Computed values

Compound; Space group; Functional; Result; lab value
ZrTaOs; P4/nmm; r2SCAN meta-GGA; "density 14.30 g/cm^3; energy above the lowest-energy combination of other phases 72 meV per atom; cohesive energy of the solid 7.65 eV atom⁻¹; density of states at the Fermi energy 0.40 per eV per atom"; -
CoSbS; P2_13; r2SCAN meta-GGA; "density 7.12 g/cm^3; energy above the lowest-energy combination of other phases 21 meV per atom; cohesive energy of the solid 3.73 eV atom⁻¹"; density = 7.08 g/cm³ (ullmannite type, 298 K, high-pressure modification, X-ray density)
Hf3LiSe6; P-31m; r2SCAN+rVV10; "density 7.27 g/cm^3; energy above the lowest-energy combination of other phases -1 meV per atom; cohesive energy of the solid 5.33 eV atom⁻¹; density of states at the Fermi energy 0.30 per eV per atom"; -
FeSi-type CoSi; -; r2SCAN meta-GGA; "density 6.88 g/cm^3; energy above the lowest-energy combination of other phases -104 meV per atom; cohesive energy of the solid 5.16 eV atom⁻¹; density of states at the Fermi energy 0.14 per eV per atom"; density = 6.5 g/cm³ (B20)
AlNi2Ge3; C222_1; r2SCAN meta-GGA; "density 7.00 g/cm^3; energy above the lowest-energy combination of other phases 53 meV per atom; cohesive energy of the solid 4.35 eV atom⁻¹; density of states at the Fermi energy 0.22 per eV per atom"; -
Sn5Se6; R-3m; vdW-DF-cx; "density 6.15 g/cm^3; energy above the lowest-energy combination of other phases 15 meV per atom; density of states at the Fermi energy 0.42 per eV per atom"; -
Ba2FeUO6; Fm-3m; r2SCAN+U; "density 7.50 g/cm^3; energy above the lowest-energy combination of other phases -39 meV per atom"; -
Sn4Ni4Ca3; Immm; r2SCAN meta-GGA; "density 6.22 g/cm^3; energy above the lowest-energy combination of other phases 102 meV per atom; cohesive energy of the solid 3.82 eV atom⁻¹; density of states at the Fermi energy 0.61 per eV per atom"; -
NiLi2SiO4; Pmn2_1; r2SCAN+U; "density 3.42 g/cm^3; energy above the lowest-energy combination of other phases 34 meV per atom"; -
TiGe2O6; P4_2/mnm; r2SCAN+U; "density 5.50 g/cm^3; energy above the lowest-energy combination of other phases 29 meV per atom"; -
Fe3Ce4B6; R-3m; r2SCAN meta-GGA; "density 7.34 g/cm^3; energy above the lowest-energy combination of other phases 18 meV per atom; cohesive energy of the solid 5.53 eV atom⁻¹; density of states at the Fermi energy 0.64 per eV per atom"; -
Ta4InBi3O16; P2; r2SCAN meta-GGA; "density 8.84 g/cm^3; energy above the lowest-energy combination of other phases 54 meV per atom; cohesive energy of the solid 6.03 eV atom⁻¹"; -